Simulation summary

compound & symmetry & case & method & remark & result \\
\hline
Hf3Ti3Ge2Si & P-62m & (10-10) surface, 18.1 Å film & optB88-vdW & doubtful: it includes the strain energy of another functional's geometry & surface energy σ 2.3 J m-2 \\
MgB4 (magnesium tetraboride) & Pnma, no. 62 & Bi_{Mg} center, site fraction 1/8 & DFT-HSE06 & - & computed electronic gap between occupied and empty levels 0.000 eV \\
SnAs & - & (100) film, about 8 Å thick, with In for the outermost Sn & DFT-HSE06 & doubtful & N(E) within ~0.2 eV of E_F 0.263 states/eV per atom \\
InPd2Pu2 (100) & P4/mbm, no. 127 & 3.7-Å-thick slab & DFT-PBEsol & not the ground state & workfunction 3.1 eV \\
AsO6PbV & P312, no. 149 & - & AM05 & - & computed maximum bandgap in the neighbourhood of the Fermi energy 0.419 eV; computed electronic gap between occupied and empty levels 0.419 eV \\
Co3Si & P63/mmc & Re substituting for Co, 1 in 18 & DFT-r2SCAN & doubtful: a missing or small moment may come from starting with too little spin, or none & lattice parameter a 4.931 angstrom; lattice parameter c 3.942 angstrom \\
Ga2Mg4N (110) & I4_1/amd, no. 141 & 6.0-Å-thick slab & DFT-r2SCAN & - & ⟨d_NN⟩ 2.150 angstrom; height difference between the highest and lowest nuclei in the film 5.272 angstrom; minimum nearest-neighbour distance 1.952 angstrom \\
Cs2S4SrZn2 (010) & C2/m, no. 12 & 8.1-Å-thick slab & r2SCAN+D3(BJ)-ATM & - & ionization energy 4.2 eV \\
Al8Mo2Nb (100) & C2/m, no. 12 & 9.1-Å-thick slab & DFT-r2SCAN & - & N(E) within ~0.2 eV of E_F 0.493 states/eV per atom \\
Cs2STe2Zn2 (110) & C2/m, no. 12 & 8.2-Å-thick slab & DFT-HSE06 & - & computed smallest direct gap 2.999 eV \\
Cs2PbF6 & P-3m1 & (11-20) surface, 12.8 Å film & DFT-PBEsol & - & surface energy σ 0.2 J m-2 \\
F8MgO2V2 & C2/m, no. 12 & ultrathin sheet, 1 monolayer & r2SCAN+D3(BJ) & - & ionization energy 10.2 eV \\